Computed values

Q: What does optB88-vdW give for the (110) face of niobium(II) oxide (NbO) in No. 221 (film 9.9 angstroms in thickness)?
A: The WF is 3.42 eV.

Q: What does PBEsol+DMFT give for the (001) face of MgFe4Sn6 in No. 121 (film 9.5 angstroms in thickness)?
A: The largest screened d-shell local moment in the paramagnetic phase is 2.011 μB and the maximum instantaneous local moment of a d shell is 2.410 μB.